Calculated properties

crystal; theory; remark; energy change on swapping places with a surface atom [eV]
single Mo adatom on the Cu(100) surface whose outermost layer is one-quarter Ta; r2SCAN+rVV10; "a lower site may have been missed; the adatom is metastable, as it's lower once it enters or rearranges the surface; the adatom is partly embedded, or the surface buckles under it; probably depends on the cell's size; the added element's arrangement is assumed"; -0.152
single Ru adatom on the Ta(110) surface whose outermost layer is one-quarter Cr; PBEsol; the added element's arrangement is assumed; 0.371